At the r2SCAN+D3(BJ) level, aluminum substituting for tin (Al_Sn) in a sheet of NbSn2S6 (sublattice concentration 1/8) shows an electronic DOS in a window of about ±0.4 eV centered on the Fermi energy of 0.217 states/eV per atom. At the SG4 level, a neutral palladium monovacancy (V_Pd) (site 3 of 3) in Ca4RhPd3 in P4/mmm (supercell of 32 atoms) shows an electronic DOS in a window of about ±0.4 eV centered on the Fermi energy of 0.409 states/eV per atom. At the r2SCAN level, In3Ga3Se8 in R-3m shows an electronic DOS in a window of about ±0.4 eV centered on the Fermi energy of 0.266 states/eV per atom. At the r2SCAN+D3(BJ) level, a neutral Ca-on-Bi antisite in CaIn2Bi in P4/mmm (32-atom cell) shows an electronic DOS in a window of about ±0.4 eV centered on the Fermi energy of 0.418 states/eV per atom. At the r2SCAN+SOC level, lead substituting for indium (Pb_In) in Au6In in P4/mmm (sublattice concentration 1/4) shows an electronic DOS in a window of about ±0.4 eV centered on the Fermi energy of 0.305 states/eV per atom. According to vdW-DF2, bismuth substituting for phosphorus (Bi_P) (4-fold site) in CaBe2Ge2-type ThCo2P2 (sublattice concentration 1/12) has an electronic DOS in a window of about ±0.4 eV centered on the Fermi energy of 0.556 states/eV per atom, a spin polarization near the Fermi level of 0.26 %, a total spin moment per cell of 3.786 μB and a maximum local spin moment of 0.805 μB. According to HSE06+D3(BJ), ZrPtSe2Te2 in P-3m1 has an electronic DOS in a window of about ±0.4 eV centered on the Fermi energy of 0.209 states/eV per atom. According to r2SCAN+SOC, bismuth substituting for copper (Bi_Cu) in LTO lanthanum cuprate (sublattice concentration 1/4) has an electronic DOS in a window of about ±0.4 eV centered on the Fermi energy of 0.147 states/eV per atom. According to N12-SX, Nb substituting for Zr in C15 ZrMo2 in Fd-3m (1 in 8) has an electronic DOS in a window of about ±0.4 eV centered on the Fermi energy of 0.361 states/eV per atom. At the r2SCAN+SOC level, BaHf4S8 in R-3m shows an electronic DOS in a window of about ±0.4 eV centered on the Fermi energy of 0.336 states/eV per atom. According to HSE06, a neutral calcium antisite on the iridium site (Ca_Ir) in Ca2TiIr3 in P63/mmc (supercell of 36 atoms) has an electronic DOS in a window of about ±0.4 eV centered on the Fermi energy of 0.444 states/eV per atom. According to BLYP, hafnium substituting for zirconium (Hf_Zr) (14-fold site) in Zr6Ru5Pd in C2/m (sublattice concentration 1/12) has an electronic DOS in a window of about ±0.4 eV centered on the Fermi energy of 0.591 states/eV per atom.